Task: estimate the TM result for Ba2TcS4 in I4/mmm (remark: doubtful: it includes the strain energy of another functional's geometry).
Answer: formation energy per atom -1.4 eV per atom

Task: estimate the PBEsol result for N3 Y2 Zr1 in #164.
Answer: formation energy per atom -1.9 eV per atom

Task: estimate the r2SCAN result for LiYbPb in P-6m2.
Answer: formation energy per atom -0.6 eV per atom

Task: estimate the SOGGA result for Ag1 In4 Ta5 in #123.
Answer: formation energy per atom 0.2 eV per atom

Q: What does WC give for Al2 Co3 Ga1 in #139 (ordered, space group I4/mmm, 56% unlike pairs) (remark: doubtful: it includes the strain energy of another functional's geometry)?
A: The formation energy per atom is -0.5 eV per atom.

Task: estimate the r2SCAN result for C7 Ge5 in #8.
Answer: formation energy per atom 1.0 eV per atom

Q: What does PET-OMat-S (machine-learned potential) give for Cs2 Pd1 S2 in #36?
A: The formation energy per atom is -0.9 eV per atom.

Q: What does LDA give for Nb2WReTe8 in Pmm2 (remark: doubtful: it includes the strain energy of another functional's geometry)?
A: The formation energy per atom is -0.2 eV per atom.

Task: estimate the r2SCAN result for Fe1 Nb1 Ti3 in #12.
Answer: formation energy per atom 0.0 eV per atom

Q: What does HSE06 give for Zr3MoC4 in I4/mmm?
A: The formation energy per atom is -0.7 eV per atom.

Task: estimate the PBEsol result for Ni2 S7 Sc2 in #227.
Answer: formation energy per atom -1.0 eV per atom

Q: What does PBEsol give for Bi2SbS4 in Imma?
A: The formation energy per atom is -0.3 eV per atom.

Task: estimate the r2SCAN-L result for S3 Sb4 Se2 in #15 (remark: doubtful: it includes the strain energy of another functional's geometry).
Answer: formation energy per atom -0.2 eV per atom

Q: What does MACE-MPA-0+D3(BJ) (machine-learned potential) give for boron trisulfide in #152?
A: The formation energy per atom is -0.4 eV per atom.
Experiment gives B2S3 (phase not stated) a formation enthalpy of -57 kcal/mol (298 K).

Q: What does rev-vdW-DF2 give for Re3 S5 Se1 in #156 (remark: doubtful: it relaxed to a cell whose proportions differ from the given one's by over 8%)?
A: The formation energy per atom is -0.3 eV per atom.

Task: estimate the HSE06 result for As1 B1 Hf2 in #63.
Answer: formation energy per atom -0.8 eV per atom

Q: What does MACE-MPA-0 (machine-learned potential) give for Sc5Ni in P63/mmc?
A: The formation energy per atom is 0.0 eV per atom.

Q: What does r2SCAN give for Ac1 Bi2 Hg1 Li2 in #164?
A: The formation energy per atom is -0.7 eV per atom.

Q: What does MACE-MPA-0 (machine-learned potential) give for Fe3Cu2 in R-3m (remark: not the ground state)?
A: The formation energy per atom is 0.1 eV per atom.

Q: What does SG4 give for Pt2 S3 Te3 Zr1 in #156 (remark: doubtful: it includes the strain energy of another functional's geometry)?
A: The formation energy per atom is -0.6 eV per atom.

Task: estimate the HSE06 result for Be1 Mg2 S1 Se2 in #44.
Answer: formation energy per atom -1.2 eV per atom

Task: estimate the RPA@r2SCAN result for Cu1 S1 Sb1 Si1 in #160.
Answer: formation energy per atom -0.3 eV per atom

Q: What does rev-vdW-DF2 give for Al1 Cu1 Ir1 Ni1 in #99 (remark: doubtful: it includes the strain energy of another functional's geometry)?
A: The formation energy per atom is -0.2 eV per atom.

Task: estimate the PBEsol result for Al1 As4 Ga1 In8 P6 in #5.
Answer: formation energy per atom -0.2 eV per atom

Task: estimate the PBEsol result for ScZr4In in Cmmm.
Answer: formation energy per atom -0.2 eV per atom

Task: estimate the r2SCAN-L result for Al2 Ni3 Pd1 Zr2 in #156 (remark: doubtful: it includes the strain energy of another functional's geometry).
Answer: formation energy per atom -0.7 eV per atom

Q: What does HSE06 give for Cu1 Pt1 Sc3 in #10?
A: The formation energy per atom is -0.7 eV per atom.

Task: estimate the PBEsol result for Cd4Hg3S6Se in R3m.
Answer: formation energy per atom -0.4 eV per atom

Q: What does PBEsol give for Cu2SO3 in P21/c?
A: The formation energy per atom is -0.7 eV per atom.

Task: estimate the SCAN+rVV10 result for As3 In7 P2 Sb2 in #160 (remark: doubtful: it includes the strain energy of another functional's geometry).
Answer: formation energy per atom -0.2 eV per atom

Q: What does HSE06 give for Au5 P2 Y2 in #123?
A: The formation energy per atom is -0.5 eV per atom.

Task: estimate the WC result for Pb4Rh2Au2CN in I4/mmm.
Answer: formation energy per atom 0.4 eV per atom